Ru at the Σ17 (530)[001] STGB in bcc Mo, one Mo atom replaced by solute per 0.87 nm² of GB, 0.5 Å from the boundary plane
functional: r²SCAN
remark: this method missed its lab check
segregation energy ΔE_seg from a bulk Mo substitutional site (negative if bound): -1.11 eV